Calculated properties

## B2MoNb (space group Amm2)
DFT (PBEsol) results
formation energy: -0.72 eV per atom

## Co3IrTaTi (space group R3m)
DFT (PBEsol) results
formation energy: -0.36 eV per atom

## SrCa2Pt9 (space group R-3m)
DFT (PBEsol) results
formation energy: -0.72 eV per atom

## ZrTe5 (zirconium pentatelluride) (space group Cmcm)
DFT-LDA results
remark: doubtful: it includes the strain energy of another functional's geometry
formation energy: -0.48 eV per atom

## Be2CuGaTe4 (space group I-42m)
DFT (PBEsol) results
formation energy: -0.27 eV per atom

## NbRh8 (space group I4/mmm)
DFT (PBEsol) results
formation energy: -0.22 eV per atom

## Sb2W (space group Pnnm)
LAK results
formation energy: 0.52 eV per atom

## Mn2O5Sr3 (space group Immm)
DFT (PBEsol) results
formation energy: -2.35 eV per atom

## BiInTe (space group Pnma)
vdW-DF-cx results
remark: doubtful: it includes the strain energy of another functional's geometry
formation energy: -0.21 eV per atom

## AlCo3Ge2WZr2 (space group Pm)
HSE06 hybrid DFT results
remark: doubtful: it includes the strain energy of another functional's geometry
formation energy: -0.31 eV per atom

## AgBrPbS (space group P4/nmm)
HSE06 hybrid DFT results
remark: doubtful: it includes the strain energy of another functional's geometry
formation energy: -0.28 eV per atom

## Pt7Sn (space group Fm-3m)
WC results
remark: doubtful: it includes the strain energy of another functional's geometry
formation energy: -0.19 eV per atom